Simulation summary

[DFT (PBEsol)] Zr2CrZn intermetallic (P4/mmm), (110) facet, 4.6 Å film: E_surf = 1.80 J m⁻²
[rigid-ion Morse (force field)] Mg3ZnO4 (magnesium zinc oxide) (Imm2), (100) facet, 3.5 Å film: E_surf = 1.13 J m⁻²
[HSE12] ScNiSn intermetallic (Pnma), (100) facet, 9.9 Å film (remark: doubtful: it includes the strain energy of another functional's geometry): E_surf = 1.73 J m⁻²
[r2SCAN meta-GGA] VMo11 intermetallic (Immm), (001) facet, 19.8 Å film: E_surf = 3.01 J m⁻²
[HISS] Rh8Co intermetallic (I4/mmm), (001) facet, 7.5 Å film (remark: not the ground state; doubtful: it includes the strain energy of another functional's geometry): E_surf = 1.58 J m⁻²
[SCAN+rVV10] NaCaClBr2(100) slab (Cmcm), 8.2 Å film (remark: doubtful: it includes the strain energy of another functional's geometry): E_surf = 0.47 J m⁻²
[PBEsol+D3(BJ)] TeSe (P212121), (010) surface, 13.1 Å film (remark: doubtful: it includes the strain energy of another functional's geometry): E_surf = 0.57 J m⁻²
[HSE06 hybrid DFT] LaNiGe2 (Cmcm), (001) surface, 4.2 Å film (remark: doubtful: it includes the strain energy of another functional's geometry): E_surf = 1.22 J m⁻²